Simulation summary

r2SCAN meta-GGA run on BBr₂O₃RbZn₂ (R32) (remark: without LO-TO splitting) finished: top zone-centre optical mode = 1257 1/cm